Computed values

K2Au2GeSe4 (Fddd) was studied in r²SCAN, where its computed smallest direct gap equals 1.739 eV.
Within HSE06@PBE, Al8AsP3Sb4 (R3m) is found to have a computed smallest direct gap of 1.028 eV.